Simulation summary

We ran DFT-PBEsol on the step along [1-10] on the (110) surface of RuAl in Pm-3m (unreconstructed, one layer high, from the vicinal (4 4 -1) surface with terraces 11.9 Å wide, second lowest-energy edge termination in PBEsol at midway chemical potentials, whose least coordinated atom is Ru with 7 neighbours, with 0.5 fewer Al atoms per period than the crystal and its terraces would have, mean over the Al atoms with 10 neighbours within 3.09 Å) and found that its displacement Δz from the ideal bulk site along the outward normal of the vicinal surface is -0.02 angstrom and its average bond length change relative to bulk is -0.6 %.